Computed values

When gaseous GaOF⁺ (doublet, cation of: fluorooxogallium) is calculated with ωB97X-D3(BJ), the net Hirshfeld charge on the Ga atom is 1.20 e, the net Hirshfeld charge on the O atom is -0.05 e, the net Hirshfeld charge on the F atom is -0.15 e, the Hirshfeld spin density on Ga is 0.05, the Hirshfeld spin density on O is 0.96 and the Hirshfeld spin density on F is 0.00.
When gaseous GaH2(AsH3)⁺ (singlet, cation of: (arsine)dihydridogallium) is calculated with ωB97X-D3(BJ), the net Hirshfeld charge on the Ga atom is 0.59 e, the partial charge (Hirshfeld) per terminal H on the central Ga is -0.05 e and the Hirshfeld charge on the arsine ligand is 0.52 e.